Calculations on a B interstitial (Bᵢ) in ordered GeSe₀.₇₅S₀.₂₅ (space group P1̄, triclinic) (chemically ordered alloy) with hybrid DFT (HSE06) yield a d_NN(B–S) at q = +3 of 1.89 Å, a d_NN(B–S) at q = +1 of 1.90 Å, a d_NN(B–S) at q = -2 of 1.81 Å and a d_NN(B–S) at q = -3 of 1.84 Å.
Calculations on a substitutional B impurity at the W site (BW) in 2H-tungsten disulphide (space group P6₃/mmc, hexagonal) with hybrid DFT (HSE06) yield a d_NN(B–S) at q = 0 of 1.89 Å, an off-center displacement of B (charge state 0) of 0.89 Å, a d_NN(B–S) at q = -1 of 1.89 Å and an off-center displacement of B (charge state -1) of 0.87 Å.